normal spinel MgGa2O4: theory against experiment

C12. Experiment gives 148 GPa (spinel, single crystal, 295 K, resonant ultrasound spectroscopy) and 148.02 GPa (spinel, single crystal, 295 K, resonant ultrasound spectroscopy). Calculations give 146.2 GPa with SG4, 154.8 GPa with DFT-HSE06, 146.4 GPa with DFT-PBEsol, 150.9 GPa with DFT-r2SCAN and 133.3 GPa with SevenNet-l3i5 (machine-learned potential).

Thermal expansion at 300 K. In the lab it is 6 10⁻⁶/K (spinel, single crystal, 298 K, dilatometry). Calculations give 6.6 10⁻⁶/K with r²SCAN, quasi-harmonic to first order and 6.8 10⁻⁶/K with DFT-r2SCAN.

Bulk modulus. Experiment gives 192 GPa (spinel, single crystal, 298 K, calculated from measured stiffnesses). Calculations give 188.5 GPa with DFT-HSE06, 160.9 GPa with SevenNet-l3i5 (machine-learned potential), 175.9 GPa with SG4, 186 GPa with DFT-r2SCAN, 176.4 GPa with DFT-PBEsol, 159.4 GPa with MACE-MPA-0 (machine-learned potential), 104.7 GPa with GFN1-xTB (tight binding) and 162.5 GPa with DFT-PBE.

Lattice constant a. Measurements give 8.278 Å (spinel), 8.295 Å (spinel) and 8.28 Å (partly inverse spinel, inversion parameter 0.33). Calculations give 8.365 Å with DFT-PBEsol, 8.457 Å with DFT-PBE, 8.28 Å with DFT (LDA), 8.351 Å with DFT-r2SCAN and 8.337 Å with DFT-HSE06.

Static dielectric constant. In the lab it is 11.7 (spinel) and 9.3 (spinel, maximum value among ceramics). Calculations give 10.12 with DFT-PBEsol and 9.6 with DFT-r2SCAN.

Lattice thermal conductivity at 300 K. In the lab it is 16.26 W/(m K) (thermal conductivity, spinel, single crystal, 298 K). Calculations give 22.27 W/(m K) with Boltzmann equation in the hybrid HSE06, by the Boltzmann equation in HSE06, 22.45 W/(m K) with Boltzmann equation in r²SCAN, 17.04 W/(m K) with PET-OMat-S (machine-learned potential), 20.52 W/(m K) with PET-MAD-S 1.6 (machine-learned potential), 22 W/(m K) with DFT-r2SCAN and 21.23 W/(m K) with DFT-PBEsol.